The reaction O-H* + (O)2Ti(OiPr)2* → (O)3Ti(OiPr)* + iPrOH (later ligand exchange; following O-H* + Ti(OiPr)4 → O-Ti(OiPr)3* + iPrOH and then O-H* + O-Ti(OiPr)3* → (O)2Ti(OiPr)2* + iPrOH; the grafted Ti is bonded to two O and one OH of the surface) on hydroxylated α-Al$_2$O$_3$(0001), with 15.3 bridging OH per nm² (computational cell spanning 1.37 nm^2) was studied in rev-vdW-DF2//r2SCAN+rVV10 (remark: r2SCAN+rVV10 missed its lab check on barriers), where its E$_a$ from the initial state of the path equals 0.33 eV, its backward activation energy from the adsorbed product complex equals 0.11 eV and its overall energy barrier including desorption (largest rise from any state to a subsequent one) equals 0.68 eV.
Si-Si bond oxidation by H$_2$O$_2$ in water (silicon cluster model Si(SiH$_3$)F$_2$-SiH$_3$) (4 additional explicit water molecules, 1 M etchant, stepwise oxidation) was studied in ωB97M-V/SMD//B3LYP-D4 (remark: this method missed its lab check), where its free energy of activation ΔG$_{act}$ (25 °C, max. rise from reactants or any prior minimum) equals 58.9 kJ/mol, its log10 k (Eyring, per bond, k in s⁻¹, 25 °C, 1 M etchant) equals 2.5 and its Eyring log(k$_2$/M⁻¹ s⁻¹) per bond at 25 °C and infinite dilution equals 2.5.
One impact of a neutral 35 eV Ar atom on clean Si(100)-p(2×2) asymmetric-dimer surface after addition of 10.2 Cl/nm² (polar angle 0°, aim 0.1 Å from highest Si, trajectory clearing Cl at 1.0 Å above the top by 1.85 Å and Si at the top by 0.10 Å, T$_{slab}$ = 0 K, depth origin at the host's highest atom, positive downward) was studied in r2SCAN molecular dynamics (remark: one trajectory, not a mean), where its kinetic energy carried by the projectile 1 fs into the trajectory equals 35.02 eV, its kinetic energy carried by the projectile 6 fs into the trajectory equals 34.90 eV, its kinetic energy carried by the projectile 11 fs into the trajectory equals 33.97 eV, its kinetic energy carried by the projectile 16.2 fs into the trajectory equals 30.00 eV, its kinetic energy carried by the projectile 22 fs into the trajectory equals 19.05 eV and its kinetic energy carried by the projectile 26.4 fs into the trajectory equals 5.51 eV.
a single Ag adatom on Cu(100) under 1.5% of biaxial compression was studied in GGA-PBEsol (remark: the same calculation in r2SCAN+rVV10 missed its lab check on metal adatoms), where its ΔE$_{ads}$ from the free atom (negative = exothermic) equals -2.765 eV.
gaseous Ga(iPr)3 (name: triisopropylgallium) was studied in binary-encounter-Bethe (BEB) theory on G0W0 levels//ωB97X-D3(BJ) (remark: not checked against measurements), where its 70 eV total electron ionisation (EI) cross-section equals 30.6 Å², its 100 eV total electron ionisation (EI) cross-section equals 29.6 Å², its 200 eV total electron ionisation (EI) cross-section equals 23.5 Å², its 500 eV total electron ionisation (EI) cross-section equals 13.9 Å² and its 1000 eV total electron ionisation (EI) cross-section equals 8.51 Å².
The recoil ejection of H2O from the surface of initially bare amorphous InGaZnO4, then modified (added HF: 7.7 per nm²) (kick along the outward normal to the group H2O as a whole, which has 1 O-Zn bond to the surface and whose O lies 0.65 Å below the highest atom, 1.16 nm² cell at 0 K) was studied in r2SCAN molecular dynamics (remark: not checked against measurements; a learned potential made the glass), where its kinetic energy left in the outward centre-of-mass motion of H$_2$O once free of the surface, estimated for a recoil of 2.672 eV equals 1.04 eV.
An oxygen divacancy (V$_{\mathrm{O}}$–V$_{\mathrm{O}}$) in baddeleyite-type HfO$_2$ (4-fold Hf-coordinated O site (mean distance 2.20 Å) and 3-fold Hf-coordinated O site (mean distance 2.08 Å), total magnetic moment 0 μB for q = +2 and 1 μB for q = +1, metastable configuration for q = +2) was studied in r²SCAN (remark: the pair isn't bound at some charges; the host also self-traps holes; such barriers missed their lab check, and real ones can be far lower), where its hole capture barrier E$_b$ (classical, CCD, initial charge state q = +1) equals 1.38 eV and its nonradiative hole capture barrier in the Marcus approximation, charge state +1 before capture equals 1.32 eV.
Se on S's site in wurtzite CdS (P63mc) was studied in DD-RSH-CAM, where its d$_{min}$(Se–S), q = +2 equals 2.25 Å and its displacement of Se from the lattice site in charge state +2 equals 0.93 Å.